Task: estimate the PET-OMat-S (machine-learned potential) result for PdPtB [P2/m] (+2.25% (001) biaxial strain).
Answer: strain energy per atom 5.878 meV per atom and average in-plane stress (σxx + σyy)/2 (tensile > 0) 2.967 GPa

Q: What does MACE-MPA-0 (machine-learned potential) give for Ba4RhP [C2/m] (+1.6% (001) biaxial strain)?
A: The strain energy per atom is 1.435 meV per atom and the average in-plane stress (σxx + σyy)/2 (tensile > 0) is 0.306 GPa.

Q: What does DFT-PBEsol give for an isolated sheet of Pt3S2Te2Se2 (-1% in-plane biaxial strain)?
A: The strain energy per atom is 2.637 meV per atom and the average in-plane stress (tensile positive) is -0.950 N/m.

Q: What does vdW-DF2 give for CdI2-type SiS2 [P-3m1] (+6.75% shear strain between [0001] and [11-20])?
A: The strain energy per atom is 2.103 meV per atom and the shear stress is 0.489 GPa.

Q: What does CHGNet 0.3.0 (machine-learned potential) give for GdSn3 [P4/mmm] (-1.5% strain applied along the [110] axis)?
A: The strain energy per atom is -0.124 meV per atom and the applied uniaxial stress (σ > 0 for tension) is 0.017 GPa.

Q: What does r2SCAN+D3(BJ) give for HfZrSn2S8 [P2/m] (shear strain of +4.5% between the [100] and [010] directions)?
A: The strain energy per atom is 6.178 meV per atom and the shear stress is 1.916 GPa.

Q: What does PET-OMat-S+D3(BJ) (machine-learned potential) give for SnPt2S3Se3 [P3m1] (-1.6% (0001) biaxial strain) (remark: doubtful: it relaxed to a cell whose proportions differ from the given one's by over 8%)?
A: The strain energy per atom is 5.690 meV per atom and the average in-plane stress (σxx + σyy)/2 (tensile > 0) is -2.829 GPa.

Q: What does PET-OMat-S+D3(BJ) (machine-learned potential) give for LaZnGeI [R-3m] (+3.6% (0001) biaxial strain)?
A: The strain energy per atom is 19.97 meV per atom and the average in-plane stress (σxx + σyy)/2 (tensile > 0) is 2.963 GPa.

Task: estimate the PET-MAD-S 1.6 (machine-learned potential) result for MgTaAu6 [P4/mmm] (-1.2% (100) biaxial strain).
Answer: strain energy per atom 1.367 meV per atom and average in-plane stress (σxx + σyy)/2 (tensile > 0) -1.057 GPa

Q: What does SevenNet-l3i5 (machine-learned potential) give for BaSr2AlO4F [I4/mcm] (-0.8% (110) biaxial strain)?
A: The strain energy per atom is 1.131 meV per atom and the average in-plane stress (σxx + σyy)/2 (tensile > 0) is -1.499 GPa.

Task: estimate the optB88-vdW result for scheelite SrWO4 [I4_1/a] (-3% strain applied along the [110] axis).
Answer: strain energy per atom 4.864 meV per atom and applied uniaxial stress (σ > 0 for tension) -3.530 GPa

Task: estimate the SevenNet-0 (machine-learned potential) result for Y2CuZn4Ga3 [P-4m2] (+2% biaxial strain in the (100) plane, other dimensions held).
Answer: strain energy per atom 7.467 meV per atom and average in-plane stress (σxx + σyy)/2 (tensile > 0) 3.166 GPa

Q: What does MACE-MPA-0 (machine-learned potential) give for MgZn4SSe4 [R3m] ((10-10) biaxial strain, ε∥ = +1.5%, ε⊥ = 0)?
A: The strain energy per atom is 4.238 meV per atom and the average in-plane stress (σxx + σyy)/2 (tensile > 0) is 1.843 GPa.

Task: estimate the DFT-r2SCAN result for TlSe-type InGaSe2 [I4/mcm] ((001) biaxial strain, ε∥ = +3.6%, ε⊥ = 0).
Answer: strain energy per atom 12.14 meV per atom and average in-plane stress (σxx + σyy)/2 (tensile > 0) 1.897 GPa

Q: What does MACE-MPA-0 (machine-learned potential) give for Nb5B6 [Cmmm] (+0.5% (001) biaxial strain)?
A: The strain energy per atom is 1.035 meV per atom and the average in-plane stress (σxx + σyy)/2 (tensile > 0) is 3.017 GPa.

Task: estimate the PET-OMat-S (machine-learned potential) result for Ta7Mo [R-3m] (+2.4% uniaxial strain along [1-100]).
Answer: strain energy per atom 3.223 meV per atom and applied uniaxial stress (σ > 0 for tension) 2.466 GPa